Computed values

β-Si3N4(0001) with 6.0 NH2 and 6.0 NH per nm², reaction N-H* + WCl5 → N-WCl4* + HCl (first ligand exchange), 1.50 nm² cell / r²SCAN+rVV10 (remark: not checked against measurements; includes a rearrangement after desorption; other bonds change too) / E<sub>des</sub> (product): -0.62 eV
HNMe2 adsorbed on bare C54-TiSi2(001), non-dissociative adsorption, θ = 0.64 nm⁻² / rev-vdW-DF2 (remark: not checked against measurements; the thin slab distorts; the surface is metastable, as it has a lower form) / adsorption energy (negative if bound): -1.40 eV
gaseous PdI⁺, triplet, cation of: palladium monoiodide / ωB97X-D3(BJ) (remark: a ground state's spin is unsure) / stockholder (Hirshfeld) charge on Pd: 0.70 e / stockholder (Hirshfeld) charge on I: 0.30 e / Pd Hirshfeld spin population: 0.97 / I Hirshfeld spin population: 1.03
cubic ScAl<sub>3</sub> (Pm-3m), Cr replacing Al (Cr<sub>Al</sub>) / PBEsol (remark: not checked against measurements) / formation energy relative to the most stable Cr site in the extreme Al-rich limit, where a native defect has zero formation energy: 1.53 eV / formation energy relative to the most stable Cr site in the extreme Sc-rich limit, where a native defect has zero formation energy: 0.00 eV / E<sub>f</sub> − E<sub>f</sub>,min for Cr sites at mid-range chemical potentials: 0.00 eV
bare Cu(111), tricarbonyl(2,3-dimethylbutadiene)ruthenium adsorbed on a full inhibitor layer of aniline (bound by aniline → C6H6N* + ½ H2; 5.4 per nm²), 1.48 nm² cell, gas at 10 Pa / transition-state theory on r²SCAN+rVV10 (remark: not checked against measurements; with estimated vibrations) / base-10 logarithm of the equilibrium fractional coverage of the intact adsorbate at 250 °C, without reactions: -10.8
polar o-phase (Pca21) ZrO<sub>2</sub> (111) film with 8 layers of metal ions and vacuum on both sides, c-axis polarization, per 46 Å² cell: 1 extra F⁻ on the positive side, 1 F in place of O on the negative side / r²SCAN+rVV10 (remark: not checked against measurements) / interlayer spacing between cation layers 7 and 8 (numbered from the positively polarized surface): 2.955 Å
gaseous Ga(vinyl), name: vinylgallium / ωB97X-D3(BJ) / ZPE correction: 1.105 eV / smallest harmonic wavenumber: 155 cm^-1 / highest harmonic frequency: 3166 cm^-1
gas-phase dissociative ionization e⁻ + AlCl(NMe2) → AlCl⁺ + NMe2 + 2 e⁻ / PBE0-D3(BJ)//ωB97X-D3(BJ) (remark: not checked against measurements) / thermodynamic threshold (T = 0 K): 11.05 eV
clean W(110) surface versus an a-SiO<sub>2</sub> surface with 4.1 OH groups per nm², initial uptake of (tert-butylimido)tris(dimethylamido)tantalum with no inhibitor, gas-phase precursor at a pressure of 10 Pa / transition-state theory on rev-vdW-DF2//r²SCAN+rVV10 (no better than guessing on published processes) (remark: this method missed its lab check on sticking probabilities; first steps on ideal surfaces, not a film's selectivity; one patch of a glass that a learned potential made; the slab has a lower form; this approach missed its lab check on selectivity; uptake on W(110) may be too high) / log10 of the relative uptake rate on W(110) versus SiO<sub>2</sub> at 150 °C: 0.0 / log10 of the relative uptake rate on W(110) versus SiO<sub>2</sub> at 250 °C: 0.0 / log10 of the relative uptake rate on W(110) versus SiO<sub>2</sub> at 350 °C: 0.1
CoH(PF<sub>3</sub>)<sub>4</sub> on the Co/Si-terminated (100) surface of CoSi / rev-vdW-DF2 / change in zero-point energy upon adsorption: -0.07 eV / Bader charge on the adsorbate (net): -0.30 e / work function change upon adsorption at one adsorbate per 1.56 nm²: 0.07 eV / top harmonic vibrational frequency of the adsorbed species: 1097 cm^-1
F on O's site in amorphous InGaZnO4, at an O site originally bonded to Ga at 1.89 Å, Zn at 2.02 Å, In at 2.18 Å / DD-PBE0 (remark: a learned potential made the glass; not checked against measurements; one site in one model) / O-vacancy filling reaction energy vs. ½F<sub>2</sub> (q<sub>empty</sub> = 0, q<sub>filled</sub> = +1, E<sub>F</sub> at CBM, favorable below zero): -4.81 eV / O-vacancy filling reaction energy vs. ½F<sub>2</sub> (q<sub>empty</sub> = +2, q<sub>filled</sub> = +1, E<sub>F</sub> at CBM, favorable below zero): -5.38 eV
cation-deficient wurtzite Al<sub>0.75</sub>Sc<sub>0.25</sub>N with 2.08% of cation sites vacant to compensate O on 6.25% of anion sites, stress-free, Al<sub>35</sub>Sc<sub>12</sub>N<sub>45</sub>O<sub>3</sub> SQS supercell, one configuration, monodomain / PBEsol (remark: the same calculation in r2SCAN+rVV10 missed its lab check) / d33 piezoelectric coefficient: 15.5 pm/V / d31 piezoelectric coefficient: -5.7 pm/V / d15 piezoelectric coefficient: -2.9 pm/V / d<sub>33,f</sub> with in-plane substrate clamping, along c: 9.46 pm/V
fluorinated α-phase Al<sub>2</sub>O<sub>3</sub>(0001) with 15.3 F per square nanometre, ligand transfer F* + BCl3 → Cl* + BFCl2, which hands Cl to a top Al atom (originally bonded to 3 O and 3 F), lateral cell area of 1.37 nm² / ωB97M-V//r²SCAN+rVV10 (remark: r2SCAN+rVV10 missed its lab check on barriers; a surface atom is also pulled from its site) / E<sub>a</sub> from the adsorbed state: 2.66 eV / ΔE<sub>TS</sub> (relative to the separated reactants): 2.33 eV / transition-state energy relative to the adsorbed products: 0.67 eV / highest overall barrier between any state and a later state, with the desorption step counted: 2.66 eV
non-crystalline SiO<sub>2</sub> with 4.1 surface OH groups per square nanometer, reaction [CH3O3S]* + HfCp(NMe2)3 → NMe2* + [CH3O3S]Hf(C5H5)(NMe2)2 (HfCp(NMe2)3 = (cyclopentadienyl)tris(dimethylamido)hafnium) at a full inhibitor layer of methanesulfonic acid (bound by MeSO3H + OH* → CH3SO3* + H2O; 3.4 per nm²), surface cell area 1.45 nm², p = 10 Pa / transition-state theory on ωB97M-V//r²SCAN+rVV10 (remark: not checked against measurements; an unconfirmed saddle; one patch of a glass that a learned potential made; the slab has a lower form; with estimated vibrations) / Arrhenius activation energy of the reaction from the adsorbed state at 250 °C: 1.25 eV / log10 of the rate constant from the adsorbed state in s⁻¹ at 250 °C: -1.8 / log10(k<sub>rev</sub>/s⁻¹) at 250 °C: -5.8 / base-10 logarithm of the reactive sticking coefficient, 250 °C: -13.8
SiO2 on Si(110), Si atom (bonded to 5 O at 1.65 to 1.83 Å; 1.8 Å from the defect's centre; 4.7 Å into the amorphous SiO2 from the interface) at an O dangling bond (backed by one Si) (charge -1; 5.8 Å into the amorphous SiO2 from the interface) in a stack / PBEsol ΔSCF on HSE06 geometries (remark: atoms' shifts narrowly missed their lab check; one small model of the interface; atoms move off their sites; the frozen core made Si's shifts 12% too large in test molecules) / E<sub>B</sub>(Si 2p, with defect) − E<sub>B</sub>(Si 2p, same atom without defect): -1.00 eV / contribution of initial-state effects to the silicon 2p XPS shift compared with the same atom without the defect: -0.88 eV / screening part of the defect-induced Si 2p core-level shift (same atom, with vs. without the defect): -0.12 eV
the gas-phase dissociative ionization e⁻ + phenol → OPh + H⁺ + 2 e⁻ / ωB97M-V//ωB97X-D3(BJ) / thermodynamic threshold (T = 0 K): 17.12 eV